When the reaction C2H2(g) → C2H2* (addition to dangling bonds; one C atom bonds to each site) at two neighbouring atoms of a step's edge (bare Si and bare Si) on stepped 4H-SiC(0001̄) surface with bilayer steps, H-terminated except at the reaction site (2.62 nm² cell) is calculated with r²SCAN+rVV10 (remark: not checked against measurements; a structure isn't fully relaxed; its electronic state is in doubt), the adsorption energy before reaction (negative if bound) is -0.17 eV and the reaction energy (from the separated reactants to the product) is -4.04 eV. When the reaction N2H4(g) → N2H3* + H* (dissociative adsorption; N2H3 goes to the Ga atom and H to the N atom) at two bonded surface atoms (bare Ga and bare N) on GaN(101̄0) clean surface (1.32 nm² cell) is calculated with rev-vdW-DF2//r²SCAN+rVV10 (remark: not checked against measurements), the adsorption energy before reaction (negative if bound) is -2.01 eV and the reaction energy (from the separated reactants to the product) is -2.88 eV. We ran r²SCAN+rVV10 on the reaction SiH2(g) + H* → SiH3* (insertion in a surface bond) at a surface Si atom at a step's edge on H-terminated Si(001)-(2×1) stepped surface whose SB step edges are not rebonded (4.73 nm² cell) (remark: not checked against measurements; a structure isn't fully relaxed) and found that its adsorption energy before reaction (negative if bound) is -1.18 eV and its reaction energy (from the separated reactants to the product) is -2.82 eV. When the etch step (*Ge)3GeCl + H(g) → (*Ge)2GeHCl + *Ge• (H• breaking the Ge-Ge back bond) on Ge(111), with one Cl on each top Ge atom (1.25 nm² cell) is calculated with HSE06-D3(BJ)//r²SCAN+rVV10 with a ωB97M-V cluster correction (remark: not checked against measurements), the adsorption energy before reaction (negative if bound) is 0.00 eV. When the etch step (*O)SiF3 + CF4(g) → *OCF3 + SiF4(g) (CF4 breaking the last Si-O back bond; once the site has reacted with 2 HF) on amorphous SiO₂ with a surface OH density of 4.1 nm⁻² (at the Si that starts bonded to F at 1.56, F at 1.57, F at 1.57 and O at 1.60 Å, whose 1.60 Å bond breaks, 1.45 nm² cell) is calculated with rev-vdW-DF2//r²SCAN+rVV10 (remark: not checked against measurements; one patch of a glass that a learned potential made; one site of one small amorphous model; the surface is metastable, as it has a lower form), the adsorption energy before reaction (negative if bound) is -0.20 eV, the reaction energy (from the separated reactants to the separated products) is 0.07 eV, the reaction energy (from the separated reactants to the separated products, at the best site found) is -0.08 eV and the reaction energy (from the separated reactants to the adsorbed products, before desorption) is -0.13 eV. When the etch step (*N)2(*NH)Si(OH) + HCOOH(g) → (*N)(*NH)Si(OCHO)(OH) + *NH (HCOOH breaking the Si-N back bond (to *N)) on β-Si₃N₄(0001) with NH₂ and NH coverages of 6.0 and 6.0 nm⁻² (1.50 nm² cell) is calculated with HSE06-D3(BJ)//r²SCAN+rVV10 with a CCSD(T) cluster correction (remark: not checked against measurements), the adsorption energy before reaction (negative if bound) is -0.67 eV and the reaction energy (from the separated reactants to the product) is 1.10 eV. When the reaction NH3(g) → NH2* + H* (dissociative adsorption; NH2 goes to the Si atom and H to the Ge atom) at neighbouring atoms of two dimers in one row (bare Si and bare Ge) on bare Si(001)-2×1 surface (2.36 nm² cell) is calculated with HSE06-D3(BJ)//r²SCAN+rVV10 (remark: not checked against measurements; the adsorbed state is at another site), the adsorption energy before reaction (negative if bound) is -1.68 eV. We ran r²SCAN+rVV10 on the ligand transfer O* + CF4 → O-CF3* + F*, which hands F to a top Zn atom (originally bonded to 3 O) on clean (101̄0) facet of wurtzite-structure ZnO (1.34 nm² cell) (remark: not checked against measurements) and found that its adsorption energy before reaction (negative if bound) is -0.34 eV and its reaction energy (from the separated reactants to the product) is -1.70 eV. When the reaction O-H* + GaEt3 → O-GaEt2* + C2H6 (first ligand exchange) on hydroxylated m-HfO₂(1̄11) (2.3 terminal OH nm⁻², 2.3 bridging OH nm⁻²) (1.31 nm² cell) is calculated with ωB97M-V//r²SCAN+rVV10 (remark: not checked against measurements), the adsorption energy before reaction (negative if bound) is -1.63 eV and the reaction energy (from the separated reactants to the separated products, at the best site found) is -2.51 eV. When the ligand transfer F* + Zn(CH3)2 → CH3* + ZnF(CH3), which hands CH3 to a top Al atom (originally bonded to 3 O and 3 F) on fluorinated α-phase Al₂O₃(0001) with 15.3 F per square nanometre (1.37 nm² cell) is calculated with HSE06-D3(BJ)//r²SCAN+rVV10 (remark: not checked against measurements), the adsorption energy before reaction (negative if bound) is -0.37 eV and the reaction energy (from the separated reactants to the separated products, in the surface's lowest form found) is 1.72 eV. We ran HSE06-D3(BJ)//r²SCAN+rVV10 on the ligand transfer O* + BF3 → O-BF2* + F*, which hands F to a top In atom (originally bonded to 5 O) on bare bixbyite In2O3(111) (1.78 nm² cell) (remark: not checked against measurements) and found that its adsorption energy before reaction (negative if bound) is -1.89 eV. When the etch step CH3Cl(g) → CH3 (on 2 Cu) + Cl (on 2 Cu) (CH3Cl breaking its C-Cl bond) on bare Cu(110) (1.08 nm² cell) is calculated with RPBE//r²SCAN+rVV10 (remark: not checked against measurements), the adsorption energy before reaction (negative if bound) is 0.19 eV and the reaction energy (from the separated reactants to the product) is -0.98 eV. We ran HSE06-D3(BJ)//r²SCAN+rVV10 on the reaction Mg(C5H5)2(g) → MgC5H5* + C5H5* (dissociative adsorption; MgC5H5 goes to the Ga atom and C5H5 to the As atom) at two top atoms that surface each other across a trough (bare Ga and bare As) on GaAs(110) clean surface (1.35 nm² cell) (remark: not checked against measurements) and found that its adsorption energy before reaction (negative if bound) is -1.20 eV and its reaction energy (from the separated reactants to the product) is 0.53 eV. When the reaction N-AlMe2* + H → N-AlMe* + CH4 (ligand's removal by a hydrogen atom; following N-H* + AlMe3 → N-AlMe2* + CH4; the grafted Al is bonded to one N and one NH2 of the surface) on AlN(10-10), with one NH2 on each top Al and one H on each top N (0.93 nm² cell) is calculated with HSE06-D3(BJ)//r²SCAN+rVV10 (remark: not checked against measurements), the adsorption energy before reaction (negative if bound) is -0.13 eV, the reaction energy (from the separated reactants to the separated products) is -1.18 eV, the reaction energy (from the separated reactants to the adsorbed products, before desorption) is -1.35 eV and the desorption energy of the gaseous product is 0.17 eV. We ran r²SCAN+rVV10 on the reaction BH3(g) → BH2* + H* (dissociative adsorption; BH2 goes to the Si atom and H to the P atom) at the two atoms of one dimer (bare Si and bare P) on bare Si(001)-2×1 surface (2.36 nm² cell) (remark: not checked against measurements) and found that its adsorption energy before reaction (negative if bound) is -1.70 eV and its reaction energy (from the separated reactants to the product) is -1.16 eV. When the ligand transfer F* + AlCl(CH3)2 → Cl* + AlF(CH3)2, which hands Cl to a top Ga atom (originally bonded to 5 F) on GaF₃(011̄2) (5-fold-coordinated site) (2.01 nm² cell) is calculated with RPBE//r²SCAN+rVV10 (remark: not checked against measurements), the adsorption energy before reaction (negative if bound) is -1.06 eV.